Q: What does DFT (PBEsol) give for monoclinic ZrAuCsF6 (C2, monoclinic) (on the lattice of CsInZrF6) (remark: without LO-TO splitting)?
A: The highest phonon wavenumber at q = 0 (without LO–TO splitting) is 568 cm⁻¹.

Q: What does DFT-LDA give for rhombohedral MgCaSbI (R-3m, rhombohedral)?
A: The softest optical mode frequency at q = 0 (negative if unstable) is 38.49 cm⁻¹.

Task: estimate the HSE06 hybrid DFT result for tetragonal NiLaP (I4_1md, tetragonal).
Answer: Hill shear modulus 57.51 GPa, modulus of elasticity (Hill average) 147.7 GPa, elastic modulus C11 204.6 GPa, elastic modulus C12 64.65 GPa, elastic modulus C13 69.89 GPa and elastic modulus C33 208.8 GPa

When unstrained GdVO4 (zircon, I41/amd) is measured, the density is 5.48 g/cm³ (single crystal).
Q: What does DFT (PBEsol) give for GdVO4 (P4/nbm) (-3% uniaxial strain along [110])?
A: The a is 5.425 Å, the c is 4.780 Å, the calculated density is 6.432 g cm⁻³, the mean distance to the closest neighbouring atom is 1.833 Å, the shortest bond length from Gd to its first coordination sphere is 2.352 Å and the largest Gd–ligand distance in the first coordination shell is 2.397 Å.

Task: estimate the DFT (PBEsol) result for trigonal GaInAg2O4 (P-3m1, trigonal) (remark: doubtful).
Answer: mh* (harmonic average over directions) 1.217 m_0

Task: estimate the optB88-vdW result for trigonal ZnBaO2 (P3_121, trigonal) (-3% uniaxial strain along [1-100], other dimensions held).
Answer: calculated VBM–CBM gap 2.44 eV

Experimentally, S (S8 molecular solid, Fddd) at ambient pressure has a density of 2.07 g/cm³ (298 K).
Task: estimate the HSE06+D3 result for orthorhombic S (Cmcm, orthorhombic) (at 6 GPa).
Answer: a 8.848 Å, unit-cell edge length b 4.747 Å, c 3.697 Å, calculated density 2.743 g cm⁻³, mean distance to the closest neighbouring atom 1.851 Å and shortest bond length from S to its first coordination sphere 1.851 Å

Task: estimate the PET-OMat-S (machine-learned potential) result for trigonal In4N2PBi (P3m1, trigonal).
Answer: V/N 22.9 Å^3/atom

Task: estimate the DFT (PBEsol) result for orthorhombic In3Ga2As3Sb2 (Imm2, orthorhombic).
Answer: formation enthalpy -0.14 eV/atom

Task: estimate the BLYP result for TiPdAl5 (P4/mmm) (remark: doubtful: it includes the strain energy of another functional's geometry).
Answer: formation enthalpy -0.45 eV/atom

Task: estimate the vdW-DF-cx result for trigonal AlBNP (P3m1, trigonal) (at 5 GPa).
Answer: calculated smallest direct gap 1.485 eV

Task: estimate the PBEsol+SOC result for orthorhombic In2TiY2 (Immm, orthorhombic) (remark: doubtful: a missing or small moment may come from starting with too little spin, or none).
Answer: magnetic moment per atom 0.00 μB/atom